compound & case & method & remark & result \\
\hline
α-cristobalite SiO2(101) with 2.4 OSiMe3 and 2.4 OH per nm² & C atom (in a molecule with no bond to the surface; bonded to 2 H, O and C) of intact adsorbed BuOH, coverage 0.61 per nm² & PBEsol ΔSCF on r²SCAN+rVV10 geometries & not checked against measurements; one of several forms of this termination & core-level C 1s binding-energy shift (relative to C bonded to 2 H, O and C in gaseous BuOH) -1.14 eV \\
clean (100) facet of the cubic polymorph of TaN (distorted structure) & C atom (bonded to H and 2 C, and to Ta of the surface; C-C 1.47 to 1.57 Å, C-surface Ta 2.28 Å) of intact adsorbed MgCp2, surface concentration Γ = 0.65 nm⁻² & r²SCAN ΔSCF on r²SCAN+rVV10 geometries & not checked against measurements; the thin slab distorts; the surface is metastable, as it has a lower form; partly dissociated, with a bond stretched by over 18%; the slab is probably too thin, so it may be 0.4 eV off & core-level C 1s binding-energy shift (relative to C bonded to H, 2 C and Mg in gaseous MgCp2, after adding the adsorbate-free surface's work function) -2.71 eV; initial-state part of the C 1s shift (relative to C bonded to H, 2 C and Mg in gaseous MgCp2, after adding the adsorbate-free surface's work function) -0.24 eV; final-state (screening) part of the C 1s shift (relative to C bonded to H, 2 C and Mg in gaseous MgCp2, after adding the adsorbate-free surface's work function) -2.47 eV \\
aminated m-HfO₂(001) surface with bridging NH₂ and bridging OH coverages of 3.8 and 3.8 nm⁻², respectively & C atom (in C8H25HfN4; bonded to 3 H and N; one of 8 alike) of reacted Hf(NMe2)4 (turned into C8H25HfN4 (with H from the slab, on N and O)), surface concentration Γ = 0.95 nm⁻² & r²SCAN ΔSCF on r²SCAN+rVV10 geometries & not checked against measurements; the surface is metastable, as it has a lower form; other products may be lower & C 1s binding-energy shift relative to gas-phase Hf(NMe2)4 (C bonded to 3 H and N), averaged over 8 atoms of this kind -1.32 eV; initial state contribution to the C 1s XPS shift relative to C bonded to 3 H and N in Hf(NMe2)4 vapour, mean of 8 such atoms -0.11 eV; screening contribution to the C 1s CLS relative to gas-phase TDMAHf (C bonded to 3 H and N, averaged over 8 such atoms) -1.21 eV \\
4H-SiC with SiO₂ films on its polar faces & C atom (bonded to 3 Si at 1.77 to 1.78 Å; 2.1 Å from the defect's centre; 5.9 Å into the 4H-SiC from the interface at the C face (000-1) of 4H-SiC) at a Si vacancy (charge -3; spin moment 1 μB; 3.8 Å into the 4H-SiC from the interface at the C face (000-1) of 4H-SiC) in a stack & PBEsol ΔSCF on HSE06 geometries & atoms' shifts narrowly missed their lab check; one small model of the interface; the mean of any spin-split line & ΔEB(C 1s) relative to the mean EB inside the 4H-SiC without the defect -2.88 eV \\
non-crystalline Si₃N₄ functionalized with NH₂ at 4.3 groups/nm² and NH at 4.3 groups/nm² & C atom (in a molecule with no bond to the surface; bonded to 3 H and C; one of 2 alike) of intact adsorbed Ru(EtCp)2, surface concentration Γ = 0.86 nm⁻² & HSE06 ΔSCF on r²SCAN+rVV10 geometries & not checked against measurements; one small patch, and a learned potential made the glass; the surface is metastable, as it has a lower form & core-level C 1s binding-energy shift (relative to C bonded to 3 H and C in gaseous Ru(EtCp)2) -1.14 eV \\
bare Cu(111) & C atom (in a molecule with no bond to the surface; bonded to 3 H and C) of intact adsorbed Si(nPr)Cl3, coverage 1.14 per nm² & r²SCAN ΔSCF on r²SCAN+rVV10 geometries & not checked against measurements; at best metastable, as a reacted form is lower & core-level C 1s binding-energy shift (relative to C bonded to 3 H and C in gaseous Si(nPr)Cl3, after adding the adsorbate-free surface's work function) -1.42 eV; initial-state part of the C 1s shift (relative to C bonded to 3 H and C in gaseous Si(nPr)Cl3, after adding the adsorbate-free surface's work function) 0.41 eV; final-state (screening) part of the C 1s shift (relative to C bonded to 3 H and C in gaseous Si(nPr)Cl3, after adding the adsorbate-free surface's work function) -1.83 eV \\
bare Mo(110) & C atom (bonded to 3 C, and to Mo of the surface) of intact adsorbed Pt(MeCp)Me3, coverage 0.89 per nm² & RPBE ΔSCF on r²SCAN+rVV10 geometries & not checked against measurements; partly dissociated, with a bond stretched by over 18% & core-level C 1s binding-energy shift (relative to C bonded to 3 C and Pt in gaseous Pt(MeCp)Me3, after adding the adsorbate-free surface's work function) -1.33 eV \\
hydroxylated monoclinic ZrO2(-111), with 4.5 bridging OH per nm² & C atom (bonded to 3 H and N; one of 4 alike) of intact adsorbed Hf(NEtMe)4, coverage 0.75 per nm² & r²SCAN ΔSCF on r²SCAN+rVV10 geometries & not checked against measurements; at best metastable, as a reacted form is lower; a bond of the surface opens & core-level C 1s binding-energy shift relative to C bonded to 3 H and N in gaseous Hf(NEtMe)4, a mean over 4 such atoms -1.21 eV; initial-state part of the C 1s shift relative to C bonded to 3 H and N in gaseous Hf(NEtMe)4, a mean over 4 such atoms -0.09 eV; C 1s CLS final-state contribution (ref. C bonded to 3 H and N, gaseous Hf(NEtMe)4, mean over 4 such atoms) -1.12 eV \\
beta-Ga₂O₃ & oxygen-site carbon paired with gallium-site lithium (C_{O}–Li_{Ga}), charge +2, on the O site with 3 Ga at 1.84 to 1.94 Å, the O site with 4 Ga at 1.87 to 2.07 Å and the Ga site with 6 O at 1.94 to 2.08 Å, atom: C with 2 O at 1.29 to 1.30 Å, 1 Ga at 2.12 Å and 1 Li at 2.39 Å, part of the defect & HSE06 ΔSCF on r²SCAN geometries & such values missed their lab check & C 1s core-level binding energy shift relative to interstitial C in charge state +4 -3.30 eV \\
fluorinated anatase TiO₂(101), with 5.2 terminal F and 5.2 bridging F per nm² & C atom (bonded to 3 H and O) of intact adsorbed MeOH, surface concentration Γ = 0.86 nm⁻² & r²SCAN ΔSCF on r²SCAN+rVV10 geometries & not checked against measurements & C 1s XPS chemical shift from C bound to 3 H and one O in gaseous methanol 0.45 eV; initial-state part of the C 1s shift (relative to C bonded to 3 H and O in gaseous MeOH) 1.94 eV; final-state (screening) part of the C 1s shift (relative to C bonded to 3 H and O in gaseous MeOH) -1.49 eV \\
silicon (100) surface in the 2×1 reconstruction with one chlorine atom bonded to each dimer atom & C atom (bonded to 2 H, and to Cl and Si of the surface) of intact adsorbed CH2, surface concentration Γ = 0.85 nm⁻² & HSE06 ΔSCF on r²SCAN+rVV10 geometries & not checked against measurements; at best metastable, as a reacted form is lower; less sure, as electrons probably drifted into a level that the hole pulls down & carbon 1s core-electron binding energy shift (ΔCEBE) from C bonded to 4 H in gaseous CH₄ 0.34 eV \\
pristine Ir(111) & C atom (bonded to 3 H and N; one of 4 alike) of intact adsorbed Hf(NEtMe)4, surface concentration Γ = 0.63 nm⁻² & RPBE ΔSCF on r²SCAN+rVV10 geometries & not checked against measurements & core-level C 1s binding-energy shift (relative to C bonded to 3 H and N in gaseous Hf(NEtMe)4, a mean over 4 such atoms, after adding the adsorbate-free surface's work function) -0.80 eV \\
pristine Pt(111) & C atom (in C2H6Si; bonded to 3 H and Si; one of 2 alike) of the adsorbed product of the step SiMe3* → SiMe2* + Me* (earlier: SiMe3(NMe2) dissociates at its bond to NMe2), surface concentration Γ = 0.94 nm⁻² & RPBE ΔSCF on r²SCAN+rVV10 geometries & not checked against measurements; the program warned about the relaxation's electronic state; the product may have lower forms & core-level C 1s binding-energy shift (relative to C bonded to 3 H and Si in gaseous SiMe3(NMe2), after adding the adsorbate-free surface's work function) -0.59 eV \\
clean MgO(100) & C atom (in CH3; bonded to 3 H, and to Mg of the surface) of the adsorbed product of the step AlMe3 → AlMe2* + Me*, surface concentration Γ = 0.71 nm⁻² & r²SCAN ΔSCF on r²SCAN+rVV10 geometries & not checked against measurements; the product may have lower forms & C 1s core-electron binding energy shift (ΔCEBE) relative to C attached to 3 H and Al in an isolated Al(CH3)3 molecule -3.61 eV; C 1s XPS binding energy shift due to initial-state effects, relative to C attached to 3 H and Al in trimethylaluminum (TMA) vapor -2.47 eV; ΔBE_final(C 1s) vs. gas-phase AlMe3, C with 3 H and Al neighbours -1.14 eV \\
Al₂O₃(11̄02) (α phase, hydroxylated, terminal OH: 4.1 nm⁻², bridging OH: 4.1 nm⁻²) & C atom (bonded to 2 H, C and S) of intact adsorbed EtSH, surface concentration Γ = 0.82 nm⁻² & PBEsol ΔSCF on r²SCAN+rVV10 geometries & not checked against measurements; at best metastable, as a reacted form is lower & ΔBE(C 1s) relative to C bonded to 2 H, C and S in gaseous C2H5SH -1.22 eV \\
clean TiN(100) & C atom (bonded to H and 2 C, and to Ti of the surface; one of 2 alike) of intact adsorbed benzaldehyde, surface concentration Γ = 0.86 nm⁻² & RPBE ΔSCF on r²SCAN+rVV10 geometries & not checked against measurements & core-level C 1s binding-energy shift (relative to C bonded to H and 2 C in gaseous benzaldehyde, a mean over 2 such atoms, after adding the adsorbate-free surface's work function) -3.86 eV \\
bare AlN(10-10) & C atom (in C3H9Si; bonded to 3 H and Si, and to Al of the surface) of the adsorbed product of the step SiMe3(NMe2) → SiMe3* + NMe2*, coverage 1.08 per nm² & PBEsol ΔSCF on r²SCAN+rVV10 geometries & not checked against measurements; the product may have lower forms & C 1s core-level shift relative to C bonded to 3 H and one Si in gas-phase SiMe3(NMe2) -0.04 eV \\
zinc-blende ZnS(110) with one H₂S per top-layer Zn, one third dissociated to SH + H & C atom (in C6H7N; bonded to 2 C and N) of reacted aniline (bonded to the surface, from which H2S came loose), surface concentration Γ = 0.82 nm⁻² & PBEsol ΔSCF on r²SCAN+rVV10 geometries & not checked against measurements; the surface is metastable, as it has a lower form; other products may be lower & C 1s XPS chemical shift with respect to aniline in the gas phase (C bonded to N and 2 C) -0.80 eV \\
bare Si0.5Ge0.5(100), with buckled dimers (p(2×2)) & C atom (in C6H18N3Sn; bonded to 3 H and N; one of 6 alike) of reacted Sn(NMe2)4 (split into C6H18N3Sn (on Ge and Si) and C2H6N (on Si)), coverage 0.82 per nm² & r²SCAN ΔSCF on r²SCAN+rVV10 geometries & not checked against measurements; one random arrangement of the alloy; other products may be lower & XPS chemical shift of C 1s relative to carbon bonded to 3 H and N in gaseous tetrakis(dimethylamino)tin -0.50 eV; initial-state contribution to ΔEB(C 1s), referenced to the C site with one N and 3 H neighbors in Sn[N(CH3)2]4(g) 1.29 eV; screening contribution to the C 1s binding-energy shift relative to C bonded to 3 H and N in tetrakis(dimethylamido)tin vapour -1.79 eV \\
clean GaAs(110) & C atom (in CH3O; bonded to 3 H and O) of the adsorbed product of the step MeOH → OMe* + H* (MeOH dissociates at a bond to H), surface concentration Γ = 0.74 nm⁻² & HSE06 ΔSCF on r²SCAN+rVV10 geometries & not checked against measurements; the product may have lower forms & C 1s XPS chemical shift from C bound to 3 H and one O in gaseous methanol -2.12 eV \\
pristine Ag(111) & C atom (in C2H6Al; bonded to 3 H and Al; one of 2 alike) of the adsorbed product of the step AlMe3 → AlMe2* + Me*, surface concentration Γ = 0.87 nm⁻² & r²SCAN ΔSCF on r²SCAN+rVV10 geometries & not checked against measurements; the product may have lower forms & C 1s CLS (reference: C bonded to 3 H and Al in TMAl gas, WF of the adsorbate-free surface added) -1.79 eV; initial-state part of the C 1s shift (relative to C bonded to 3 H and Al in gaseous AlMe3, after adding the adsorbate-free surface's work function) 0.49 eV; final-state (screening) part of the C 1s shift (relative to C bonded to 3 H and Al in gaseous AlMe3, after adding the adsorbate-free surface's work function) -2.28 eV \\